Simulation summary

r2SCAN-D4/SMD//B3LYP-D4 run on Si–N scission reaction between F⁻ and a water-solvated silicon nitride cluster (Si(NHSiH₃)₂(OH)-NHSiH₃), 3 added explicit waters, c(etchant) = 1 mol/L, along the associative path (remark: this method missed its lab check; ωB97M-V's Si-N barriers are far below those from measured etch rates) finished: Gibbs free energy of activation ΔG‡ at 25 °C for the greatest climb from the reactants or any previously reached minimum = 54.0 kJ/mol, log10 k (Eyring, per bond, k in s⁻¹, 25 °C, 1 M etchant) = 3.3
LC-ωPBE-D3(BJ)/SMD//B3LYP-D4 run on bond-cleaving attack of HF, accompanied by HCl, on the Si–N bond of the Si3N4 cluster model Si(NH₂)₃-NHSiH₃ in water, 3 further explicit waters, etchant at 1 mol/L, its parts already together, a second alternative to the lowest path found, associative path (remark: this method missed its lab check; ωB97M-V's Si-N barriers are far below those from measured etch rates) finished: Gibbs free energy of activation ΔG‡ at 25 °C for the greatest climb from the reactants or any previously reached minimum = 67.3 kJ/mol
LC-ωPBE-D3(BJ)/SMD//B3LYP-D4 run on aqueous cleavage of the Si-Si bond of SiH2(OH)-SiH2CH3 (a cluster model of carbon-doped silicon) by water, direct pathway with no adduct intermediate, in pure water, 3 extra water molecules treated explicitly (remark: this method missed its lab check) finished: Gibbs free energy of activation ΔG‡ at 25 °C for the greatest climb from the reactants or any previously reached minimum = 146.5 kJ/mol, log10 k (Eyring, per bond, k in s⁻¹, 25 °C, pure water) = -12.9
ωB97M-V/SMD//B3LYP-D4 run on the aqueous cleavage of the Si-N bond of Si(NH2)2F-NHSiH3 (a cluster model of silicon nitride) by NH2OH (by its O), 3 further explicit waters, etchant at 1 mol/L, associative path (remark: this method missed its lab check; probably overstates the barrier, as another protonated group would leave first; ωB97M-V's Si-N barriers are far below those from measured etch rates) finished: Gibbs free energy of activation ΔG‡ at 25 °C for the greatest climb from the reactants or any previously reached minimum = 61.2 kJ/mol, log10 k (Eyring, per bond, k in s⁻¹, 25 °C, 1 M etchant) = 2.1
LC-ωPBE-D3(BJ)/SMD//B3LYP-D4 run on aqueous cleavage of the Ge-H bond of GeH(GeH3)2-H (a cluster model of germanium) by OH⁻ with N(CH3)4⁺, extra explicit H2O: 3, etchant: 1 M and preassociated, path: direct, adduct-free, not the lowest found (remark: this method missed its lab check; ωB97M-V's barriers for Ge and SiGe are far above those from measured etch rates) finished: Gibbs free energy of activation ΔG‡ at 25 °C for the greatest climb from the reactants or any previously reached minimum = 124.2 kJ/mol
ωB97M-V/SMD//B3LYP-D4 run on aqueous cleavage of the Si-H bond of Si-H at a corner of a ten-atom cage cut from silicon and capped with H, as on a (111) face (a cluster model of silicon) by HF, 3 more waters included explicitly, 1 mol dm⁻³ etchant, proceeds directly with no adduct (remark: this method missed its lab check) finished: Gibbs free energy of activation ΔG‡ at 25 °C for the greatest climb from the reactants or any previously reached minimum = 127.8 kJ/mol, log10 k (Eyring, per bond, k in s⁻¹, 25 °C, 1 M etchant) = -9.6, per-bond log_10(k_TST/L mol⁻¹ s⁻¹) at 25 °C in the dilute limit = -9.6
ωB97M-V/C-PCM//B3LYP-D4 run on Si-N bond breaking by acid hydrolysis (H₃O⁺ in water, Si3N4 cluster model Si(NHSiH₃)₃-NH₂), 3 added explicit waters, c(etchant) = 1 mol/L, along the associative path (remark: this method missed its lab check; ωB97M-V's Si-N barriers are far below those from measured etch rates) finished: Gibbs free energy of activation ΔG‡ at 25 °C for the greatest climb from the reactants or any previously reached minimum = 39.2 kJ/mol, log10 k (Eyring, per bond, k in s⁻¹, 25 °C, 1 M etchant) = 5.9
r2SCAN-D4/SMD//B3LYP-D4 run on SiO₂ etching in water (cluster SiF₃-OSi(OH)₃, Si-O bond broken by 2 HF), reactants plus 3 explicit H2O, preformed etchant complex conc. 1 M, associative mechanism, alt. to lowest path found (remark: this method missed its lab check) finished: Gibbs free energy of activation ΔG‡ at 25 °C for the greatest climb from the reactants or any previously reached minimum = 30.1 kJ/mol
ωB97M-V/C-PCM//B3LYP-D4 run on aqueous cleavage of the Si-O bond of SiH2(OH)-OSiH3 (a cluster model of hydrogen silsesquioxane) by water (helped by H3PO4), with 3 extra explicit water molecules and 1 M etchant, via a direct route with no adduct, other than the lowest route identified (remark: this method missed its lab check) finished: Gibbs free energy of activation ΔG‡ at 25 °C for the greatest climb from the reactants or any previously reached minimum = 88.1 kJ/mol
ωB97M-V/SMD//B3LYP-D4 run on the aqueous cleavage of the Si-H bond of Si(OH)2F-H by HF2⁻, 3 further explicit waters, etchant at 1 mol/L, associative path (remark: this method missed its lab check) finished: Gibbs free energy of activation ΔG‡ at 25 °C for the greatest climb from the reactants or any previously reached minimum = 54.2 kJ/mol, log10 k (Eyring, per bond, k in s⁻¹, 25 °C, 1 M etchant) = 3.3, per-bond log_10(k_TST/L mol⁻¹ s⁻¹) at 25 °C in the dilute limit = 3.3
PBE0-D3(BJ)/SMD//B3LYP-D4 run on aqueous reaction of HCl with Ti(OH)₃-NHTi(OH)₃ (a model cluster for the oxidised surface of titanium nitride) that breaks the Ti–N bond, 3 extra explicit H2O, [preassociated etchant] = 1 M, via initial coordination of the entering group to the metal (remark: this method missed its lab check; the metal has fewer neighbors than in many solids, so may react far more easily than its film; the metal may hold too few waters; ωB97M-V's barriers on metals are below measured ones; forms with a further bridge, which can be much lower, were left out) finished: Gibbs free energy of activation ΔG‡ at 25 °C for the greatest climb from the reactants or any previously reached minimum = 25.4 kJ/mol, log10 of the per-bond transition state theory rate in s⁻¹ at 25 °C with 1 M preformed etchant complex = 8.3
r2SCAN-D4/SMD//B3LYP-D4 run on Zn-O bond-breaking step in the etching of In, Ga, Zn or Sn oxide (e.g. IGZO or ITO, modeled by the Zn(OH)(H₂O)₂-OZn(OH)(H₂O)₂ cluster) by aqueous H₂PO₄⁻, microsolvated by 3 extra waters, 1 mol/L etchant, metal binds the entering ligand first (remark: this method missed its lab check; the metal has fewer neighbors than in many solids, so may react far more easily than its film; the metal may hold too few waters; ωB97M-V's barriers on metals are below measured ones; forms with a further bridge, which can be much lower, were left out) finished: Gibbs free energy of activation ΔG‡ at 25 °C for the greatest climb from the reactants or any previously reached minimum = 27.1 kJ/mol, log10 k (Eyring, per bond, k in s⁻¹, 25 °C, 1 M etchant) = 8.0
LC-ωPBE-D3(BJ)/SMD//B3LYP-D4 run on hydrolysis of the Ge–Cl bond of Ge(OH)₃-Cl in water, alt. to lowest path found, associative mechanism, pure H₂O, 3 additional explicit H₂O (remark: this method missed its lab check) finished: Gibbs free energy of activation ΔG‡ at 25 °C for the greatest climb from the reactants or any previously reached minimum = 31.1 kJ/mol
ωB97M-V/SMD//B3LYP-D4 run on Si–O bond scission by HF₂⁻(aq) in the As-doped oxide cluster model SiF₃-OAs(OH)₂, 3 added explicit waters, c(etchant) = 1 mol/L, along the associative path (remark: this method missed its lab check) finished: Gibbs free energy of activation ΔG‡ at 25 °C for the greatest climb from the reactants or any previously reached minimum = 29.9 kJ/mol, log10 k (Eyring, per bond, k in s⁻¹, 25 °C, 1 M etchant) = 7.6, per-bond log_10(k_TST/L mol⁻¹ s⁻¹) at 25 °C in the dilute limit = 7.6
ωB97M-V/SMD//B3LYP-D4 run on aqueous cleavage of the Si-O bond of Si(CH=CH2)(OH)2-OSiH3 (a cluster model of a low-k film or a silane's monolayer) by F⁻, 3 added explicit waters, c(etchant) = 1 mol/L, along the associative path (remark: this method missed its lab check) finished: Gibbs free energy of activation ΔG‡ at 25 °C for the greatest climb from the reactants or any previously reached minimum = 59.9 kJ/mol, log10 k (Eyring, per bond, k in s⁻¹, 25 °C, 1 M etchant) = 2.3, per-bond log_10(k_TST/L mol⁻¹ s⁻¹) at 25 °C in the dilute limit = 2.3
r2SCAN-D4/SMD//B3LYP-D4 run on hydrolysis of the In–Sb bond in the InSb cluster model InCl₂(H₂O)-SbH₂ by H2O in aqueous solution, neat H₂O, hydrolytic route, 3 added explicit H₂O (remark: this method missed its lab check; the metal has fewer neighbors than in many solids, so may react far more easily than its film; the metal may hold too few waters; ωB97M-V's barriers on metals are below measured ones) finished: Gibbs free energy of activation ΔG‡ at 25 °C for the greatest climb from the reactants or any previously reached minimum = 111.8 kJ/mol, log10 k (Eyring, per bond, k in s⁻¹, 25 °C, pure water) = -6.8